Calculated properties

[r2SCAN+U] Hg3WO4 (C2/c): bulk modulus K = 35 GPa